Computed values

| formula | symmetry | case | functional | remark | result | lab value |
|---|---|---|---|---|---|---|
| Co5Ga6Ni | Cmmm | - | SOGGA | - | calculated band gap 0.0 eV | - |
| Br2Cl4LuSc | C2 | - | r2SCAN+D3(BJ) | - | average nearest-neighbor distance around Sc (CN = 6) 2.549 Å; average nearest-neighbor distance around Lu (CN = 6) 2.635 Å | - |
| BeCl4Cu2 | I-42m | neutral Cu self-interstitial, pure-element reservoirs, 35-atom supercell | hybrid DFT (HSE06) | doubtful: it includes the strain energy of another functional's geometry | defect formation enthalpy ΔHf 2.9 eV | - |
| I2OTa | - | neutral Ta vacancy in a sheet, simulation box of 32 atoms | DFT (r2SCAN) | - | thickness between the outermost atoms 4.630 Å; mean radial shift ⟨Δr⟩ of the defect's first neighbours (negative if inward) 0.108 Å; maximum atomic displacement in the host lattice 0.466 Å | - |
| AlAsC2Mn4(11-20) surface | P-6m2 | 5.8 Å thin film | HISS | doubtful: it includes the strain energy of another functional's geometry | E_surf 1.3 J m⁻² | - |
| AgAuCaGeS4 | C2 | - | DFT (PBEsol) | - | atomic volume 22 Å3/atom | - |
| BaCaInZn | F-43m | - | PET-OMat-S (machine-learned potential) | - | formation energy from the elements -0.3 eV/atom | - |
| ordered Mg0.5Zn0.5Co2S4 | F-43m | - | GW (G0W0 from r2SCAN) | - | calculated widest band gap in the vicinity of the Fermi level 1.775 eV; calculated occupied-unoccupied gap 1.775 eV | - |
| stannite-type Cu2GeTe4Zn | - | Ge-site Sn, 1/4 substitution | PBEsol+D3(BJ) | - | calculated occupied-unoccupied gap 0.000 eV | - |
| ordered In0.5Al0.25Ga0.25Ag3 | I4/mmm | - | TPSS | - | R at 589 nm 83.68 %; refractive index at 589 nm 0.848; imaginary part of the refractive index at 589 nm 4.167; refractive index at 193 nm 1.053; imaginary part of the refractive index at 193 nm 1.498 | - |
| CuNb2Zn3 | P63/mmc | neutral Cu vacancy, simulation box of 36 atoms | hybrid DFT (HSE06) | - | D(E) averaged from about 0.4 eV below to about 0.4 eV above EF 0.640 states/eV per atom | - |
| Al2InTi3(110) surface | P4/mmm | 6.1 Å thin film | hybrid DFT (HSE06) | doubtful: it includes the strain energy of another functional's geometry | E_surf 1.7 J m⁻² | - |
| NbSnS2Se2 | P-1 | - | TM | - | D(E) averaged from about 0.4 eV below to about 0.4 eV above EF 0.384 states/eV per atom | - |
| CrCu2Na2Te4(010) surface | C2/m | 4.0 Å thin film | DFT (PBEsol) | - | D(E) averaged from about 0.2 eV below to about 0.2 eV above EF 0.254 states/eV per atom; spin polarisation near the Fermi level 99.08 %; largest local spin magnetic moment μ_spin 2.521 μ_B | - |
| As3InPd4Sr2 | C222 | Pd-site Co (site 1 of 3), 1/12 substitution | DFT (r2SCAN) | - | D(E) averaged from about 0.4 eV below to about 0.4 eV above EF 0.496 states/eV per atom; spin polarisation near the Fermi level -1.53 %; total spin magnetic moment of the cell 2.011 μ_B; largest local spin magnetic moment μ_spin 1.824 μ_B | - |
| HfB12 | Fm-3m | (001) surface, 3.7 Å film | DFT (LDA) | - | E_surf 4.1 J m⁻² | - |
| L12 Ir3V(311) surface | - | 4.6 Å thin film | DFT (PBEsol) | doubtful: this method may have relaxed the cell to another structure than the given one | E_surf 3.5 J m⁻² | - |
| O4SiZn2-V | Imma | O-site As (site 1 of 4), 1/16 substitution | DFT (r2SCAN) | - | substitutional energy 7.7 eV | - |
| H6LiMnRbTl | P3m1 | - | rSCAN | doubtful: it includes the strain energy of another functional's geometry | formation energy from the elements -0.1 eV/atom | - |
| Au3Pd4Ti | C2/m | - | hybrid DFT (HSE06) | - | D(E) averaged from about 0.4 eV below to about 0.4 eV above EF 0.386 states/eV per atom | - |
| O2Si | P1 | neutral Fe interstitial, simulation box of 48 atoms | DFT (PBEsol) | doubtful | calculated widest band gap in the vicinity of the Fermi level 1.639 eV | undoped O2Si (quartz, P3121): band gap = 9.0 eV (approximate) |
| Br4I2K2Te | I4/m | Te-site Se, 1/4 substitution | DFT (r2SCAN) | - | calculated widest band gap in the vicinity of the Fermi level 1.807 eV; calculated occupied-unoccupied gap 1.807 eV | - |
| HfNiSi2 | P4/nmm | - | PBEsol+DMFT | - | max. long-lived d moment (PM state) 0.085 μ_B; largest instantaneous d-electron local moment 0.990 μ_B; m*/m_band 1.145 | - |
| CaPd2Sb | Pnma | Ca-site La, 1/8 substitution | hybrid DFT (HSE06) | - | D(E) averaged from about 0.4 eV below to about 0.4 eV above EF 0.233 states/eV per atom | - |